First-principles data

Compound, Symmetry, System, Functional, Remark, Highest stable charge state [e]
ordered In0.25Al0.75As, P-43m, "interstitial platinum atom (Pt(i)), alloy with an ordered atomic arrangement", DD-RSH-CAM, a lower state may be missing; this method missed its lab check, 1